We ran HSE06 on Lu on Hf's site next to W on Hf's site in monoclinic HfO2 [P21/c] (charge 0, spin 1/2, about C1 symmetry, nucleus: Hf with 7 O at 2.04 to 2.23 Å, 3.41 Å from the atom with the most spin) (remark: hardly checked against measurements for such a metal; the isotropic part lacks core polarization) and found that its isotropic ¹⁷⁷Hf hyperfine coupling a is 26.4 MHz and its axial ¹⁷⁷Hf hyperfine coupling b (A∥ = a + 2b) is 0.96 MHz.